We ran HSE06 on the V$_\text{Ga}$–S$_\text{As}$ center in GaAs (charge -1, spin 1/2, about Cs symmetry, nucleus: As with 4 Ga at 2.45 to 2.47 Å, 4.16 Å from the atom with the most spin, mean of 2 alike) (remark: the isotropic part lacks core polarization; in a test radical the isotropic part was over 25% off the all-electron value) and found that its isotropic ⁷⁵As hyperfine coupling a is 8.90 MHz and its axial ⁷⁵As hyperfine coupling b (A∥ = a + 2b) is 9.93 MHz.